Simulation summary

The reaction N-H* + HfCl4 → N-HfCl3* + HCl on Si(100)-(2×1):NH2,H (one pair per dimer, NH2 confined to one side of the dimer row) (A = 1.18 nm² per cell) was studied in ωB97M-V//r2SCAN+rVV10 (remark: not checked against measurements), where its ΔEr for non-interacting reactants going to non-interacting products equals 0.37 eV.

The reaction O-H* + HfCp(NMe2)3 → O-Hf(C5H5)(NMe2)2* + HNMe2 (HfCp(NMe2)3 = (cyclopentadienyl)tris(dimethylamido)hafnium) at a full inhibitor layer of 1-octanethiol (bound by OctSH + OH* → C8H17S* + H2O; 4.2 per nm²), less one molecule per cell, on amorphous HfO2 with 6.7 OH per 100 Å² of surface (A = 1.19 nm² per cell) was studied in rev-vdW-DF2//r2SCAN+rVV10 (remark: not checked against measurements; a spectator ligand has slipped on or left its metal; a surface atom is drawn up, over an unknown barrier; one patch of a glass that a learned potential made), where its ΔE, separated reactants → adsorbed products equals 0.97 eV.

Within optB88-vdW//r2SCAN+rVV10, the reaction C4H9S* + H2 → BuSH + H* at a full inhibitor layer of butanethiol (bound by BuSH → C4H9S* + ½ H2; 6.1 per nm²) on clean Co(0001) (A = 1.47 nm² per cell) (remark: r2SCAN+rVV10 missed its lab check on layers' densities and losses) is found to have a ΔE, separated reactants → adsorbed products of 0.53 eV, a ΔEr for non-interacting reactants going to non-interacting products of 1.83 eV and a desorption energy of the gaseous by-product of 1.30 eV.

The reaction O-H* + Mo(NtBu)2(NMe2)2 → O-Mo(NtBu)2(NMe2)* + HNMe2 (with further changes of bonds; Mo(NtBu)2(NMe2)2 = bis(tert-butylimido)bis(dimethylamido)molybdenum) on O-covered TiN(111) (1 ML O in the sites the next N layer would occupy), 1/3 of the O carrying H (A = 1.62 nm² per cell) was studied in rev-vdW-DF2//r2SCAN+rVV10 (remark: not checked against measurements; other bonds change too), where its ΔEr for non-interacting reactants going to non-interacting products equals -1.62 eV.

Within rev-vdW-DF2//r2SCAN+rVV10, the reaction O-[C3H9Si]* + AlH3(NMe3) → O-AlH2(NMe3)* + [C3H9Si]H (AlH3(NMe3) = trihydrido(trimethylamine)aluminium) at a full inhibitor layer of (dimethylamino)trimethylsilane (bound by SiMe3(NMe2) + H* → SiC3H9* + C2H7N; 2.8 per nm²), less one molecule per cell, on amorphous SiO2 with 4.1 OH per 100 Å² of surface (A = 1.45 nm² per cell) (remark: not checked against measurements; one patch of a glass that a learned potential made; the slab has a lower form) is found to have a ΔE, separated reactants → adsorbed products of -0.82 eV and a ΔEr for non-interacting reactants going to non-interacting products of -0.36 eV.

The reaction Hf(NMe2)4 → Hf(NMe2)3* + NMe2* (Hf(NMe2)4 = tetrakis(dimethylamido)hafnium) at a full inhibitor layer of 1,3-diisopropylimidazol-2-ylidene (bound by IiPr → IiPr*; 1.3 per nm²) on bare Cu(111) (1.48 nm² cell) was studied in optB88-vdW//r2SCAN+rVV10 (remark: not checked against measurements; the inhibitors move aside, over an unknown barrier), where its ΔE, separated reactants → adsorbed products equals 0.90 eV.

Within rev-vdW-DF2//r2SCAN+rVV10, the reaction SiH3(NSi2H6) → SiH3(NSi2H6)* (between the inhibitors) at a full inhibitor layer of aniline (bound by aniline → C6H6N* + ½ H2; 2.7 per nm²) on bare W(110) (1.48 nm² cell) (remark: not checked against measurements; the inhibitors move aside, over an unknown barrier) is found to have a ΔE, separated reactants → adsorbed products of -1.93 eV.

Within rev-vdW-DF2//r2SCAN+rVV10, the reaction MoF6 → MoF5* + F* at a full inhibitor layer of butanethiol (bound by BuSH → C4H9S* + ½ H2; 5.9 per nm²) on bare Mo(110) (1.54 nm² cell) (remark: not checked against measurements; the inhibitors move aside, over an unknown barrier) is found to have a ΔE, separated reactants → adsorbed products of -0.73 eV.